DFT results

* BaCaSn (space group #62), electrons in the conduction band: r²SCAN + spin-orbit coupling (remark: The undoped crystal's own electrons and holes change the coefficient by 10 μV/K or more up to 10¹⁸ per cm³ at 600 K and up to 10¹⁹ at 900 K, and the second set's often at heavier doping and lower temperature too. Those values hang on the gap, and on giving electrons and holes the same relaxation time. r2SCAN usually makes a gap too narrow. HSE06 gives these bands a gap of 0.57 eV) highest power factor over relaxation time (300 K) 7.2 ×10¹⁰ W/(m K² s), highest power factor over relaxation time (600 K) 15 ×10¹⁰ W/(m K² s)
* BaCu₄As₂ (space group #166), electrons in the conduction band: r²SCAN + spin-orbit coupling (remark: The undoped crystal's own electrons and holes change the coefficient by 10 μV/K or more up to 10²¹ per cm³ at 300 K, up to 10²¹ at 600 K and up to 10²¹ at 900 K, and the second set's often at heavier doping and lower temperature too. Those values hang on the overlap, and on giving electrons and holes the same relaxation time. r2SCAN can close a real gap) highest power factor over relaxation time (900 K) 2.2 ×10¹⁰ W/(m K² s)
* Bi₆GeSe₁₀ (space group #166), free holes: HSE06 + spin-orbit coupling highest power factor over relaxation time (300 K) 14 ×10¹⁰ W/(m K² s)
* β-K₂Te₂ (space group #194), electrons in the conduction band: HSE06 + spin-orbit coupling highest power factor over relaxation time (with a coefficient of at least 100 microvolt per K, 600 K) 7.5 ×10¹⁰ W/(m K² s), highest power factor over relaxation time (with a coefficient of at least 100 microvolt per K, 900 K) 15 ×10¹⁰ W/(m K² s)
* HgCd₂O₃ (space group #44), free holes: HSE06 + spin-orbit coupling highest power factor over relaxation time (300 K) 16 ×10¹⁰ W/(m K² s), highest power factor over relaxation time (600 K) 44 ×10¹⁰ W/(m K² s), highest power factor over relaxation time (900 K) 67 ×10¹⁰ W/(m K² s)
* SrLaGa₃O₇ (space group #35), free holes: HSE06 + spin-orbit coupling highest power factor over relaxation time (900 K) 14 ×10¹⁰ W/(m K² s)
* Sb₃O₄F (space group #14), free holes: HSE06 + spin-orbit coupling highest power factor over relaxation time (300 K) 5.0 ×10¹⁰ W/(m K² s), highest power factor over relaxation time (600 K) 10 ×10¹⁰ W/(m K² s), highest power factor over relaxation time (900 K) 16 ×10¹⁰ W/(m K² s)
* Hg2Cd2ZnTe5 (space group I-4m2), holes: r²SCAN + spin-orbit coupling (remark: The undoped crystal's own electrons and holes change the coefficient by 10 μV/K or more up to 10¹⁹ per cm³ at 600 K and up to 10¹⁹ at 900 K, and the second set's often at heavier doping and lower temperature too. Those values, of which some even have their sign reversed, hang on the gap, and on giving electrons and holes the same relaxation time. r2SCAN usually makes a gap too narrow. HSE06 gives these bands a gap of 0.60 eV) highest power factor over relaxation time (with a coefficient of at least 100 microvolt per K, 600 K) 11 ×10¹⁰ W/(m K² s)
* Sn2SiS4 (space group P21/c), holes: r²SCAN + spin-orbit coupling highest power factor over relaxation time (600 K) 23 ×10¹⁰ W/(m K² s)
* Ba₂SrBN₃ (space group #123), free holes: HSE06 + spin-orbit coupling highest power factor over relaxation time (300 K) 32 ×10¹⁰ W/(m K² s), highest power factor over relaxation time (600 K) 82 ×10¹⁰ W/(m K² s), highest power factor over relaxation time (900 K) 110 ×10¹⁰ W/(m K² s)
* BaLa₂In₂S₇ (space group #55), free holes: r²SCAN + spin-orbit coupling highest power factor over relaxation time (300 K) 14 ×10¹⁰ W/(m K² s), highest power factor over relaxation time (600 K) 23 ×10¹⁰ W/(m K² s), highest power factor over relaxation time (900 K) 28 ×10¹⁰ W/(m K² s)
* Ba(OH)Cl (space group Pnma), electrons: HSE06 + spin-orbit coupling highest power factor over relaxation time (300 K) 4.0 ×10¹⁰ W/(m K² s), highest power factor over relaxation time (600 K) 16 ×10¹⁰ W/(m K² s), highest power factor over relaxation time (900 K) 33 ×10¹⁰ W/(m K² s)
* CaScAlSiO6 (space group C2), electrons: HSE06 + spin-orbit coupling highest power factor over relaxation time (300 K) 11 ×10¹⁰ W/(m K² s), highest power factor over relaxation time (600 K) 20 ×10¹⁰ W/(m K² s), highest power factor over relaxation time (900 K) 22 ×10¹⁰ W/(m K² s)
* Cd₄SiS₆ (space group #9), free holes: HSE06 + spin-orbit coupling highest power factor over relaxation time (with a coefficient of at least 100 microvolt per K, 300 K) 12 ×10¹⁰ W/(m K² s)
* Ge₃As₂Se₆ (space group #166), electrons in the conduction band: HSE06 + spin-orbit coupling highest power factor over relaxation time (with a coefficient of at least 100 microvolt per K, 300 K) 11 ×10¹⁰ W/(m K² s), highest power factor over relaxation time (with a coefficient of at least 100 microvolt per K, 600 K) 35 ×10¹⁰ W/(m K² s)
* W₂MoS₆ (space group #156), free holes: r²SCAN + spin-orbit coupling (remark: The undoped crystal's own electrons and holes change the coefficient by 10 μV/K or more up to 10¹⁸ per cm³ at 900 K, and the second set's often at heavier doping and lower temperature too. Those values hang on the gap, and on giving electrons and holes the same relaxation time. r2SCAN usually makes a gap too narrow. HSE06 gives these bands a gap of 1.35 eV) highest power factor over relaxation time (300 K) 4.8 ×10¹⁰ W/(m K² s), highest power factor over relaxation time (600 K) 13 ×10¹⁰ W/(m K² s), highest power factor over relaxation time (900 K) 23 ×10¹⁰ W/(m K² s)
* Ta₂NiSe₇ (space group #12), free holes: r²SCAN + spin-orbit coupling (remark: The undoped crystal's own electrons and holes change the coefficient by 10 μV/K or more up to 10²⁰ per cm³ at 300 K, up to 10²¹ at 600 K and up to 10²¹ at 900 K, and the second set's often at heavier doping and lower temperature too. Those values, of which some even have their sign reversed, hang on the overlap, and on giving electrons and holes the same relaxation time. r2SCAN can close a real gap. HSE06 gives these bands no gap) highest power factor over relaxation time (300 K) 1.8 ×10¹⁰ W/(m K² s)
* anticotunnite Cs₂S, electrons in the conduction band: HSE06 + spin-orbit coupling highest power factor over relaxation time (with a coefficient of at least 100 microvolt per K, 300 K) 2.3 ×10¹⁰ W/(m K² s), highest power factor over relaxation time (with a coefficient of at least 100 microvolt per K, 600 K) 6.9 ×10¹⁰ W/(m K² s), highest power factor over relaxation time (with a coefficient of at least 100 microvolt per K, 900 K) 17 ×10¹⁰ W/(m K² s)
* BaSeO₄ (space group #62), free holes: r²SCAN + spin-orbit coupling (remark: The holes are so heavy that they may hop rather than move in bands, which the calculation assumes) highest power factor over relaxation time (900 K) 14 ×10¹⁰ W/(m K² s)
* Bi₃O₂S₃ (space group #139), electrons in the conduction band: r²SCAN + spin-orbit coupling (remark: The undoped crystal's own electrons and holes change the coefficient by 10 μV/K or more up to 10¹⁹ per cm³ at 300 K, up to 10¹⁹ at 600 K and up to 10²⁰ at 900 K, and the second set's often at heavier doping and lower temperature too. Those values hang on the gap, and on giving electrons and holes the same relaxation time. r2SCAN usually makes a gap too narrow. HSE06 gives these bands a gap of 0.36 eV) highest power factor over relaxation time (with a coefficient of at least 100 microvolt per K, 900 K) 19 ×10¹⁰ W/(m K² s)
* beta-SrAl₂O₄ (space group #173), free holes: r²SCAN + spin-orbit coupling highest power factor over relaxation time (600 K) 5.9 ×10¹⁰ W/(m K² s), highest power factor over relaxation time (900 K) 6.8 ×10¹⁰ W/(m K² s)
* InP₅ (space group #26), electrons in the conduction band: HSE06 + spin-orbit coupling highest power factor over relaxation time (with a coefficient of at least 100 microvolt per K, 600 K) 26 ×10¹⁰ W/(m K² s)
* beta-InSe (space group P63/mmc), electrons: HSE06 + spin-orbit coupling highest power factor over relaxation time (300 K) 1.4 ×10¹⁰ W/(m K² s), highest power factor over relaxation time (600 K) 4.3 ×10¹⁰ W/(m K² s), highest power factor over relaxation time (900 K) 15 ×10¹⁰ W/(m K² s)
* TiRuRhGa (space group F-43m), holes: HSE06 + spin-orbit coupling highest power factor over relaxation time (with a coefficient of at least 100 microvolt per K, 600 K) 17 ×10¹⁰ W/(m K² s), highest power factor over relaxation time (with a coefficient of at least 100 microvolt per K, 900 K) 29 ×10¹⁰ W/(m K² s)
* Cu2ZnSiSe2S2 (space group Fmm2), holes: HSE06 + spin-orbit coupling highest power factor over relaxation time (with a coefficient of at least 100 microvolt per K, 300 K) 15 ×10¹⁰ W/(m K² s)
* GeSb₂Se₄ (space group #166), electrons in the conduction band: HSE06 + spin-orbit coupling highest power factor over relaxation time (with a coefficient of at least 100 microvolt per K, 600 K) 34 ×10¹⁰ W/(m K² s)
* YCuSeS (space group #156), free holes: HSE06 + spin-orbit coupling highest power factor over relaxation time (300 K) 8.0 ×10¹⁰ W/(m K² s), highest power factor over relaxation time (600 K) 28 ×10¹⁰ W/(m K² s), highest power factor over relaxation time (900 K) 54 ×10¹⁰ W/(m K² s)
* Ga2Al4O9 (space group P-3c1), holes: r²SCAN + spin-orbit coupling highest power factor over relaxation time (600 K) 32 ×10¹⁰ W/(m K² s), highest power factor over relaxation time (900 K) 36 ×10¹⁰ W/(m K² s)
* YAg₂ScO₄ (space group #164), electrons in the conduction band: r²SCAN + spin-orbit coupling highest power factor over relaxation time (900 K) 21 ×10¹⁰ W/(m K² s)
* K₅AuAs₂ (space group #194), electrons in the conduction band: r²SCAN + spin-orbit coupling (remark: The undoped crystal's own electrons and holes change the coefficient by 10 μV/K or more up to 10¹⁸ per cm³ at 900 K, and the second set's often at heavier doping and lower temperature too. Those values hang on the gap, and on giving electrons and holes the same relaxation time. r2SCAN usually makes a gap too narrow. HSE06 gives these bands a gap of 1.00 eV) highest power factor over relaxation time (300 K) 2.3 ×10¹⁰ W/(m K² s), highest power factor over relaxation time (900 K) 12 ×10¹⁰ W/(m K² s)
* ordered Bi₂Te₁.₅Se₁.₅ (space group #8), electrons in the conduction band: r²SCAN + spin-orbit coupling (remark: The undoped crystal's own electrons and holes change the coefficient by 10 μV/K or more up to 10¹⁸ per cm³ at 300 K, up to 10¹⁹ at 600 K and up to 10²⁰ at 900 K, and the second set's often at heavier doping and lower temperature too. Those values hang on the gap, and on giving electrons and holes the same relaxation time. r2SCAN usually makes a gap too narrow. HSE06 gives these bands a gap of 0.21 eV) highest power factor over relaxation time (900 K) 19 ×10¹⁰ W/(m K² s)
* AgBSe₂ (space group #122), electrons in the conduction band: HSE06 + spin-orbit coupling highest power factor over relaxation time (with a coefficient of at least 100 microvolt per K, 300 K) 3.3 ×10¹⁰ W/(m K² s), highest power factor over relaxation time (with a coefficient of at least 100 microvolt per K, 600 K) 12 ×10¹⁰ W/(m K² s)